Simulation summary

ωB97X-D3(BJ) gives the transition state of the gas-phase reaction Mo(MeCp)(CO)(NO) + Si(OH)(OSiH3)3 → MoH(OSi(OSiH3)3)(MeCp)(CO)(NO) (singlet path; second reactant: a molecular model of a lone silanol; surface modeled: silica) a d(H–O) of the breaking bond of 1.37 Å, a Mayer bond order (MBO) of the H–O bond being broken of 0.27, a forming Mo–H bond length of 1.75 Å, a Mayer bond order of the forming Mo-H bond of 0.46, a forming Mo–O bond length of 2.15 Å and a Mayer bond order of the forming Mo-O bond of 0.42.
ωB97X-D3(BJ) gives the transition state of the gas-phase protolysis Ir(hfac)(CO)2 + HCl → IrCl(CO)2 + Hhfac (singlet path; Hhfac: hexafluoroacetylacetone (enol), hfac: hexafluoroacetylacetonate) a forming H–O bond length of 1.83 Å and a Mayer bond order of the forming H-O bond of 0.05.
ωB97X-D3(BJ) predicts that the gas-phase reaction of (acetylacetonato)(1,5-cyclooctadiene) complex Ir(acac)(cod) with H₂O₂ to form Ir(OOH)(cod) and enol acetylacetone (Hacac: acetylacetone (enol), acac: acetylacetonate, cod: 1,5-cyclooctadiene) has a H–O internuclear separation for the new bond in the second-listed product of 1.01 Å and a BO_Mayer(H–O) of the new bond in product 2 of 0.86.